We ran MACE-MPA-0 (machine-learned potential) on Ni2PdWGe2 (space group P4mm, no. 99) and found that its formation energy is -0.1 eV per atom.
We ran r2SCAN on CoPt3Hf4 (space group Pm, no. 6) and found that its formation energy is -1.0 eV per atom.
When Cu2CaGeS4 (space group I-42m, no. 121) is calculated with MACE-MPA-0 (machine-learned potential), the formation energy is -0.7 eV per atom.
When MgLi2SiTe4 (space group I-42m) is calculated with LDA (remark: doubtful: it includes the strain energy of another functional's geometry), the formation energy is -0.6 eV per atom.
When Al3BN3Sb (space group Amm2, no. 38) is calculated with r2SCAN, the formation energy is -0.7 eV per atom.
We ran rev-vdW-DF2 on NbScF8 (space group Amm2, no. 38) and found that its formation energy is -3.5 eV per atom.
When AuCaP (space group P-6m2, no. 187) is calculated with PBEsol (remark: doubtful: it includes the strain energy of another functional's geometry), the formation energy is -0.9 eV per atom.
We ran LDA on CsInAs (space group C2/m) (remark: doubtful: it includes the strain energy of another functional's geometry) and found that its formation energy is -0.5 eV per atom.
We ran vdW-DF-cx on ordered Ge1.5Sn0.5C3 (space group R3m, no. 160) (remark: doubtful: it includes the strain energy of another functional's geometry) and found that its formation energy is 0.8 eV per atom.
We ran LAK on TaNbN2 (space group Pmma) (remark: doubtful: it includes the strain energy of another functional's geometry) and found that its formation energy is -1.1 eV per atom.
When carbon dioxide (CO2) (space group Cmce, no. 64) is calculated with r2SCAN (remark: doubtful: it includes the strain energy of another functional's geometry), the formation energy is -1.4 eV per atom.
We ran SevenNet-l3i5 (machine-learned potential) on Pd3Pt2Fe3 (space group P-4m2, no. 115) and found that its formation energy is -0.1 eV per atom.
We ran PBEsol on NiCo3Zr2Si4 (space group C222, no. 21) and found that its formation energy is -0.9 eV per atom.
We ran r2SCAN on NiPt12Re3 (space group P4/mmm, no. 123) and found that its formation energy is 0.0 eV per atom.
We ran WC on TaAl2C2 (space group Immm, no. 71) (remark: doubtful: it includes the strain energy of another functional's geometry) and found that its formation energy is 0.1 eV per atom.
We ran LAK on VZr5C6 (space group C2/m, no. 12) and found that its formation energy is -0.8 eV per atom.
When In4GeSb2Te (space group I-42m, no. 121) is calculated with r2SCAN, the formation energy is -0.2 eV per atom.
We ran r2SCAN on AgGe2Te3 (space group C2/m) (C2/m order) and found that its formation energy is 0.0 eV per atom.
When ScBN2 (space group P21/m) is calculated with r²SCAN+D3(BJ), the formation energy is -0.6 eV per atom.
When V5B6 (space group Cmmm, no. 65) is calculated with SOGGA (remark: doubtful: it includes the strain energy of another functional's geometry), the formation energy is -0.9 eV per atom.
We ran SevenNet-0 (machine-learned potential) on MoNb7 (space group P4/mmm, no. 123) and found that its formation energy is -0.1 eV per atom.
We ran LDA on In4SiS3 (space group P2/c, no. 13) (remark: doubtful: it includes the strain energy of another functional's geometry) and found that its formation energy is -0.4 eV per atom.
When Cd2ZnS2Te (space group P3m1) is calculated with PBEsol, the formation energy is -0.5 eV per atom.
We ran PET-OMat-S (machine-learned potential) on In4Cu3Ni5 (space group P3m1, no. 156) and found that its formation energy is 0.0 eV per atom.